DFT results

At the r2SCAN+rVV10 level, monoclinic W3Te5S in Cm shows an average distance d_avg from S to the 3 nearest atoms of 2.404 Å and an average distance d_avg from Te to the 3 nearest atoms of 2.726 Å.

According to PBEsol, monoclinic GeSnSSe in Cm has an average distance d_avg from S to the 3 nearest atoms of 2.573 Å.

According to HSE06, Li2SnGeSe2S2 in Cm has an average distance d_avg from S to the 3 nearest atoms of 2.430 Å and an average distance d_avg from Se to the 3 nearest atoms of 2.504 Å.

According to r2SCAN, BeInAlSeS3 in P1 has an average distance d_avg from S to the 3 nearest atoms of 2.290 Å.

At the r2SCAN+D3(BJ) level, monoclinic ordered In2Se2.5S0.5 in Cm shows an average distance d_avg from S to the 3 nearest atoms of 2.548 Å and an average distance d_avg from Se to the 3 nearest atoms of 2.691 Å.

According to r2SCAN, Pb4S3O5 in P1 has an average distance d_avg from S to the 3 nearest atoms of 2.677 Å.

According to r2SCAN+D3(BJ), monoclinic InGa2S2Se in Cm has an average distance d_avg from S to the 3 nearest atoms of 2.411 Å.

At the r2SCAN+D3(BJ) level, monoclinic Sn2TeSe5S in Cm shows an average distance d_avg from S to the 3 nearest atoms of 2.628 Å and an average distance d_avg from Se to the 3 nearest atoms of 2.743 Å.